Relaxed structures from a DFT study of Sn on Se's site in MgZn3Se4 (P-43m)

They can include metastable forms and reference structures, such as a clean host or a free molecule. Learned potentials proposed many of the starting structures, and made any amorphous part.

A periodic cell (Mg6Se23SnZn18, net moment 2 μB), relaxed in DD-RSH-CAM with forces of up to 0.11 eV/Å left:
48
Lattice="-5.7376 -5.7376 5.7376 -5.7376 5.7376 5.7376 -5.7376 0 -11.4751" pbc="T T T"
Se -10.013 -1.485 -7.168
Se -7.316 1.437 -7.119
Zn -8.387 -2.851 -5.845
Mg -5.706 0.04 -5.779
Mg -11.484 -0.024 -5.718
Zn -8.665 2.88 -5.698
Se -7.127 -1.409 -4.283
Se -10.016 1.436 -4.275
Sn -9.984 -4.19 -4.221
Zn -5.707 -2.843 -2.878
Zn -8.607 -0.025 -2.867
Zn -2.867 -0.01 -2.896
Zn -5.694 2.812 -2.873
Zn -11.418 2.886 -2.909
Zn -11.708 -2.87 -2.824
Se -10.037 -1.472 -1.485
Se -4.254 -1.451 -1.454
Se -12.828 1.434 -1.545
Se -7.195 1.45 -1.468
Se -9.977 4.29 -1.476
Se -7.143 -4.24 -1.436
Zn -8.612 -2.833 -0.021
Mg -11.434 0.004 -0.008
Mg -5.737 -0.002 -0.01
Zn -8.593 2.858 -0.002
Se -9.975 -4.282 1.43
Se -12.845 -1.533 1.418
Se -1.508 -1.484 1.496
Se -7.203 -1.44 1.454
Se -10.003 1.47 1.464
Se -4.29 1.457 1.45
Se -7.186 4.265 1.458
Zn -5.751 -2.837 2.871
Zn -14.109 -0.125 2.929
Zn -8.604 0.008 2.873
Zn -2.917 0 2.885
Zn -5.736 2.851 2.87
Se -7.251 -4.234 4.245
Se -10.032 -1.452 4.262
Se -7.192 1.453 4.289
Se -4.3 4.286 4.281
Mg -5.927 5.642 5.631
Zn -8.64 -2.843 5.742
Zn -8.618 2.847 5.741
Mg -11.464 -0.004 5.751
Se -7.297 -1.394 7.196
Se -10.052 1.485 7.207
Zn -8.656 0.052 8.623

A periodic cell (Mg6Se23SnZn18, charge -1, net moment 1 μB), relaxed in DD-RSH-CAM:
48
Lattice="-5.7376 -5.7376 5.7376 -5.7376 5.7376 5.7376 -5.7376 0 -11.4751" pbc="T T T"
Se -7.259 1.471 -7.142
Zn -8.6 -2.833 -5.875
Mg -5.708 0.018 -5.778
Mg -11.462 -0.018 -5.729
Zn -8.619 2.865 -5.689
Se -7.158 -1.418 -4.306
Se -10.005 1.435 -4.272
Sn -9.932 -4.195 -4.198
Zn -11.613 -2.834 -2.872
Zn -5.771 -2.85 -2.866
Zn -8.597 -0.042 -2.864
Zn -2.857 -0.012 -2.892
Zn -5.685 2.797 -2.872
Zn -11.419 2.868 -2.884
Se -4.261 -1.462 -1.463
Se -7.18 1.43 -1.454
Se -12.871 1.472 -1.524
Se -7.175 -4.287 -1.442
Se -10.05 -1.417 -1.431
Se -9.99 4.179 -1.373
Zn -8.605 -2.848 -0.051
Mg -11.509 0.021 0.031
Mg -5.722 -0.014 -0.002
Zn -8.59 2.792 0.05
Se -9.965 -4.293 1.427
Se -7.216 -1.439 1.447
Se -4.27 1.48 1.415
Se -12.853 -1.553 1.476
Se -10.032 1.447 1.511
Se -7.176 4.252 1.468
Zn -2.839 0.061 2.825
Zn -5.745 -2.82 2.862
Zn -14.335 -0.151 2.879
Zn -8.611 -0.003 2.886
Zn -5.714 2.848 2.871
Se -7.219 -4.25 4.244
Se -4.281 -1.363 4.179
Se -10.026 -1.461 4.274
Se -7.188 1.456 4.286
Se -4.27 4.263 4.272
Zn -8.596 -2.83 5.73
Mg -11.48 0.001 5.743
Zn -8.61 2.855 5.745
Mg -5.815 5.683 5.658
Se -7.29 -1.363 7.19
Se -10.056 1.484 7.201
Se -7.202 4.259 7.198
Zn -8.644 0.067 8.63

A periodic cell (Mg6Se23SnZn18, charge -2), relaxed in DD-RSH-CAM with forces of up to 0.10 eV/Å left:
48
Lattice="-5.7376 -5.7376 5.7376 -5.7376 5.7376 5.7376 -5.7376 0 -11.4751" pbc="T T T"
Zn -8.553 0.052 -8.654
Se -7.24 1.504 -7.177
Mg -5.706 0.04 -5.834
Zn -8.607 -2.823 -5.713
Mg -11.457 -0.034 -5.723
Zn -8.616 2.865 -5.704
Sn -10.077 -4.318 -4.341
Se -7.102 -1.355 -4.282
Se -10.005 1.436 -4.271
Zn -11.442 -2.821 -2.87
Zn -5.777 -2.837 -2.852
Zn -8.588 -0.018 -2.857
Zn -2.884 -0.008 -2.93
Zn -5.692 2.819 -2.895
Zn -11.44 2.863 -2.884
Zn -14.37 0.052 -2.813
Se -4.25 -1.465 -1.463
Se -12.893 1.5 -1.493
Se -7.135 -4.268 -1.394
Se -10.02 -1.342 -1.367
Se -7.167 1.454 -1.447
Se -9.984 4.194 -1.401
Zn -8.587 -2.824 -0.042
Mg -5.722 -0.023 -0.018
Zn -8.623 2.799 0.033
Mg -11.548 0.048 0.055
Se -9.979 -4.277 1.394
Se -4.256 1.452 1.383
Se -12.885 -1.528 1.493
Se -7.19 -1.431 1.471
Se -10.043 1.455 1.524
Se -7.19 4.226 1.459
Zn -5.713 2.797 2.837
Zn -5.728 -2.829 2.908
Zn -14.36 0 2.866
Zn -8.617 -0.006 2.887
Se -7.261 -4.272 4.199
Se -4.253 -1.362 4.199
Se -4.286 4.197 4.218
Se -10.02 -1.472 4.284
Se -7.193 1.435 4.284
Mg -5.837 5.635 5.623
Zn -8.553 -2.84 5.738
Mg -11.472 -0.023 5.764
Zn -8.64 2.809 5.755
Se -7.267 -1.369 7.215
Se -10.068 1.455 7.227
Se -7.247 4.205 7.178

A periodic cell (Mg6Se23SnZn18), relaxed in DD-RSH-CAM:
48
Lattice="-5.7376 -5.7376 5.7376 -5.7376 5.7376 5.7376 -5.7376 0 -11.4751" pbc="T T T"
Se -7.007 -1.292 -10.105
Se -7.198 1.416 -7.137
Zn -8.934 -3.183 -6.397
Mg -11.451 -0.035 -5.735
Zn -8.574 2.843 -5.698
Mg -5.967 -0.238 -5.648
Se -4.407 1.289 -4.286
Se -9.98 1.411 -4.288
Se -7.579 -1.825 -4.195
Sn -9.635 -3.956 -4.024
Zn -11.357 2.939 -2.963
Zn -2.897 -0.049 -2.884
Zn -11.543 -2.778 -2.762
Zn -8.701 -0.084 -2.775
Zn -5.73 2.765 -2.84
Zn -5.828 -2.899 -2.728
Se -12.794 1.437 -1.643
Se -15.67 -1.469 -1.476
Se -4.299 -1.449 -1.417
Se -7.245 1.406 -1.44
Se -10.033 4.257 -1.368
Se -10.135 -1.376 -1.26
Se -7.138 -4.304 -1.208
Mg -5.777 -0.01 0.036
Zn -8.629 2.818 0.049
Zn -8.753 -2.931 0.053
Mg -11.594 0.094 0.153
Se -7.331 -1.433 1.43
Se -4.283 1.488 1.42
Se -12.909 -1.545 1.542
Se -7.185 4.23 1.496
Se -10.071 1.511 1.567
Zn -5.82 -2.807 2.746
Zn -2.786 0.086 2.761
Zn -8.645 0.03 2.918
Zn -5.713 2.85 2.904
Zn -14.19 -0.074 3.049
Se -4.332 -1.334 4.05
Se -7.223 -4.24 4.185
Se -10.049 -1.478 4.272
Se -7.18 1.462 4.316
Mg -5.586 -5.56 5.534
Zn -8.616 -2.866 5.692
Zn -8.521 2.952 5.752
Mg -11.381 -0.044 5.869
Se -7.223 -1.476 7.151
Se -9.95 1.54 7.221
Zn -8.565 -0.014 8.535

A periodic cell (Mg6Se23SnZn18, charge +2, net moment 2 μB), relaxed in DD-RSH-CAM:
48
Lattice="-5.7376 -5.7376 5.7376 -5.7376 5.7376 5.7376 -5.7376 0 -11.4751" pbc="T T T"
Se -6.832 -1.136 -9.93
Zn -8.566 0.068 -8.572
Se -7.263 1.471 -7.059
Zn -8.373 -2.634 -5.99
Mg -11.446 0.026 -5.661
Mg -5.773 -0.005 -5.653
Zn -8.634 2.915 -5.621
Sn -10.631 -4.88 -4.454
Se -12.938 -1.451 -4.265
Se -7.236 -1.499 -4.195
Se -10 1.472 -4.215
Zn -2.929 0.204 -2.973
Zn -14.332 -0.001 -2.857
Zn -8.614 0.035 -2.803
Zn -11.353 2.896 -2.797
Zn -11.622 -2.828 -2.72
Se -10.032 -1.46 -1.462
Se -4.194 -1.399 -1.469
Se -12.891 1.46 -1.482
Se -7.2 -4.246 -1.416
Se -15.728 -1.434 -1.421
Se -7.173 1.48 -1.417
Se -9.984 4.249 -1.271
Zn -8.611 -2.818 0.01
Mg -11.443 0.016 0.045
Mg -5.751 -0.03 0.005
Zn -8.528 2.838 0.132
Se -10.091 -4.175 1.432
Se -4.204 1.392 1.391
Se -12.933 -1.406 1.509
Se -7.196 -1.446 1.498
Se -9.978 1.445 1.524
Se -7.144 4.309 1.609
Zn -5.51 2.814 2.786
Zn -5.751 -2.858 2.878
Zn -11.481 -2.804 2.934
Zn -8.571 0.014 2.924
Zn -11.44 2.835 2.89
Zn -14.305 -0.096 3.047
Se -7.173 -4.273 4.295
Se -9.991 -1.418 4.333
Se -4.294 -1.413 4.258
Se -7.09 1.55 4.309
Mg -6.707 4.756 4.719
Zn -8.804 2.662 5.613
Zn -8.588 -2.853 5.735
Mg -11.493 0.004 5.778
Se -10.016 1.467 7.256

A periodic cell (Mg6Se23SnZn18), relaxed in HSE06:
48
Lattice="-5.7376 -5.7376 5.7376 -5.7376 5.7376 5.7376 -5.7376 0 -11.4751" pbc="T T T"
Se -7.217 -1.473 -9.93
Se -7.408 1.434 -7.098
Mg -5.606 0.082 -5.874
Zn -8.502 -2.774 -5.788
Mg -11.484 -0.032 -5.701
Zn -8.706 2.928 -5.638
Se -6.987 -1.393 -4.36
Se -10.017 1.421 -4.233
Sn -9.756 -3.943 -3.897
Zn -12.119 -3.198 -3.21
Zn -8.505 -0.082 -2.961
Zn -2.858 -0.028 -2.903
Zn -5.716 2.807 -2.947
Zn -14.42 0.086 -2.754
Zn -11.428 2.847 -2.829
Se -9.925 -1.807 -1.827
Se -4.233 -1.49 -1.492
Se -7.158 1.405 -1.525
Se -12.862 1.437 -1.443
Se -9.907 4.183 -1.429
Se -15.837 -1.324 -1.297
Mg -11.373 -0.223 -0.203
Zn -8.488 -2.898 -0.089
Mg -5.683 -0.005 -0.02
Zn -8.543 2.764 0.008
Mg -0.192 0.163 0.14
Se -9.914 -4.253 1.403
Se -12.878 -1.489 1.426
Se -7.2 -1.44 1.424
Se -10.004 1.339 1.353
Se -4.305 1.523 1.489
Se -7.18 4.232 1.468
Zn -5.773 -2.838 2.848
Zn -8.592 0.009 2.841
Zn -11.393 2.824 2.779
Zn -2.974 -0.014 2.876
Zn -14.189 -0.067 2.999
Zn -5.737 2.92 2.961
Se -7.261 -4.218 4.242
Se -10.047 -1.458 4.183
Se -4.316 -1.461 4.26
Se -12.725 1.444 4.327
Se -7.198 1.447 4.296
Zn -8.71 -2.832 5.673
Mg -11.383 -0.055 5.808
Zn -8.581 2.87 5.752
Se -7.429 -1.349 7.169
Se -10.002 1.509 7.242

A periodic cell (Mg6Se23SnZn18), relaxed in DD-RSH-CAM:
48
Lattice="-5.7376 -5.7376 5.7376 -5.7376 5.7376 5.7376 -5.7376 0 -11.4751" pbc="T T T"
Se -7.212 -1.465 -9.935
Se -7.406 1.428 -7.089
Mg -5.598 0.091 -5.884
Zn -8.486 -2.759 -5.793
Mg -11.488 -0.033 -5.7
Zn -8.712 2.93 -5.637
Se -6.968 -1.375 -4.37
Se -10.029 1.414 -4.24
Sn -9.756 -3.949 -3.9
Zn -12.128 -3.187 -3.205
Zn -8.512 -0.088 -2.969
Zn -2.855 -0.03 -2.902
Zn -5.718 2.8 -2.948
Zn -11.431 2.85 -2.83
Zn -14.427 0.088 -2.746
Se -9.945 -1.822 -1.844
Se -4.245 -1.485 -1.492
Se -7.154 1.388 -1.521
Se -12.853 1.426 -1.436
Se -9.911 4.185 -1.421
Se -15.852 -1.305 -1.274
Mg -11.371 -0.234 -0.213
Zn -8.492 -2.899 -0.096
Mg -5.678 -0.005 -0.019
Zn -8.539 2.758 0.009
Se -10.011 1.32 1.337
Se -9.916 -4.26 1.396
Se -12.868 -1.486 1.415
Se -7.198 -1.432 1.411
Se -4.308 1.522 1.488
Se -7.171 4.236 1.461
Zn -5.782 -2.84 2.847
Zn -8.592 0.008 2.842
Zn -11.392 2.817 2.768
Zn -2.977 -0.018 2.879
Zn -14.17 -0.078 3.013
Zn -5.732 2.928 2.969
Se -10.06 -1.45 4.187
Se -7.257 -4.227 4.253
Se -4.33 -1.46 4.267
Se -12.708 1.439 4.34
Se -7.19 1.441 4.301
Zn -8.711 -2.83 5.669
Mg -11.379 -0.056 5.814
Zn -8.582 2.872 5.751
Mg -5.926 -5.552 5.902
Se -7.432 -1.335 7.161
Se -10.009 1.506 7.239

A periodic cell (Mg6Se23SnZn18, charge +3, atomic moments summing to 0.5 μB), relaxed in r2SCAN:
48
Lattice="-5.7376 -5.7376 5.7376 -5.7376 5.7376 5.7376 -5.7376 0 -11.4751" pbc="T T T"
Se -7.053 -1.274 -10.007
Zn -8.616 0.05 -8.553
Se -10.02 -1.417 -7.157
Se -7.27 1.485 -7.116
Zn -8.226 -2.523 -6.028
Mg -11.468 0.085 -5.671
Mg -5.726 0.087 -5.677
Zn -8.663 2.912 -5.682
Sn -11.08 -4.832 -4.854
Se -7.159 -1.432 -4.209
Se -9.976 1.504 -4.219
Zn -2.97 0.086 -2.982
Zn -11.378 2.92 -2.872
Zn -11.695 -2.839 -2.847
Zn -14.366 0.041 -2.811
Zn -8.616 0.028 -2.822
Se -10.028 -1.538 -1.559
Se -4.192 -1.431 -1.452
Se -12.869 1.5 -1.504
Se -7.192 1.506 -1.452
Se -7.153 -4.199 -1.44
Se -15.775 -1.42 -1.428
Se -9.998 4.323 -1.389
Zn -8.605 -2.802 -0.011
Mg -11.396 0.007 -0.038
Mg -5.768 -0.004 -0.001
Zn -8.568 2.87 0.049
Se -12.907 -1.435 1.433
Se -4.194 1.409 1.39
Se -10.001 -4.16 1.481
Se -7.198 -1.46 1.511
Se -9.958 1.472 1.467
Se -7.146 4.315 1.565
Zn -5.497 2.806 2.765
Zn -11.396 2.851 2.833
Zn -11.478 -2.817 2.908
Zn -5.738 -2.822 2.916
Zn -8.58 0.036 2.886
Zn -13.969 -0.29 3.215
Se -9.99 -1.415 4.285
Se -7.146 1.596 4.287
Se -7.082 -4.273 4.445
Mg -6.874 4.524 4.518
Zn -8.627 -2.788 5.753
Mg -11.428 0.054 5.781
Zn -8.71 2.778 5.791
Se -7.268 -1.369 7.21
Se -10.011 1.52 7.3

A periodic cell (Mg6Se23SnZn18, charge +1, atomic moments summing to 0.6 μB), relaxed in r2SCAN:
48
Lattice="-5.7376 -5.7376 5.7376 -5.7376 5.7376 5.7376 -5.7376 0 -11.4751" pbc="T T T"
Se -7.26 -1.486 -9.901
Se -10.04 -1.545 -7.122
Se -7.441 1.408 -7.078
Zn -8.349 -2.768 -5.782
Mg -5.641 0.091 -5.836
Mg -11.497 -0.031 -5.692
Zn -8.733 2.908 -5.645
Se -6.998 -1.39 -4.301
Se -10.028 1.426 -4.223
Sn -9.82 -3.858 -3.848
Zn -12.166 -3.152 -3.131
Zn -8.512 -0.028 -2.928
Zn -2.869 -0.008 -2.891
Zn -5.716 2.825 -2.91
Zn -11.43 2.876 -2.846
Se -9.905 -1.763 -1.777
Se -4.228 -1.473 -1.472
Se -12.866 1.44 -1.461
Se -7.182 1.449 -1.498
Se -9.927 4.292 -1.504
Se -15.83 -1.36 -1.335
Mg -11.364 -0.178 -0.179
Zn -8.496 -2.886 -0.031
Mg -5.711 0.003 -0.017
Mg -0.259 0.023 0.037
Zn -8.573 2.841 -0.007
Se -9.942 -4.238 1.422
Se -12.87 -1.503 1.394
Se -9.995 1.38 1.357
Se -7.191 -1.439 1.459
Se -4.309 1.493 1.509
Se -7.196 4.252 1.478
Zn -11.352 2.839 2.813
Zn -5.775 -2.854 2.875
Zn -3.011 -0.052 2.915
Zn -8.596 0.016 2.853
Zn -5.762 2.894 2.935
Zn -14.05 -0.086 2.972
Se -10.045 -1.451 4.207
Se -7.283 -4.209 4.266
Se -12.751 1.474 4.314
Se -7.208 1.453 4.303
Zn -8.734 -2.834 5.698
Mg -11.398 -0.051 5.811
Zn -8.603 2.858 5.753
Se -7.447 -1.352 7.178
Se -10.027 1.514 7.247
Zn -8.707 0.087 8.703
